First-principles data

ZrTiZnGa in I-4m2 / r2SCAN meta-GGA / unit cell dimension a 4.179 angstrom / c 7.754 angstrom / density 6.726 g/cm³ / mean NN distance 2.850 angstrom / minimum first-shell coordination distance d_min of Ga 2.850 angstrom / distance from Ga to its farthest first-shell neighbor 2.955 angstrom